First-principles data

| compound | system | functional | remark | Fermi contact term for ¹¹⁵In [MHz] | smallest-magnitude eigenvalue of the In-115 hyperfine matrix [MHz] | intermediate-magnitude principal value of the ¹¹⁵In hyperfine tensor [MHz] | principal value of A(¹¹⁵In) with the largest magnitude [MHz] |
|---|---|---|---|---|---|---|---|
| amorphous InGaZnO4 | In atom (neighbours O at 2.05, 2.10, 2.13, 2.15 and 2.25 Å; nearest metal Ga at 3.04 Å; 4.07 Å from the defect) at an O vacancy (charge +1; the missing O was bonded to 1 In, 1 Ga and 1 Zn; nearest metals In at 1.9 Å, Zn at 2.1 Å, Ga at 2.3 Å, In at 3.0 Å and In at 3.4 Å) | LAK on r²SCAN geometries | not checked against measurements; a learned potential made the glass; it may ionize in a larger cell; the isotropic part lacks core polarization; this form is never the stable one in HSE06 | 74.3 | 73.1 | 73.3 | 76.6 |